decomposition of surface-bound CHCHCHC to surface-bound CHCHC and CH on aluminum-terminated RuAl(100) by RPBE//rev-vdW-DF2 (remark: not checked against measurements) → reaction energy for separately adsorbed reactants and products 0.64 eV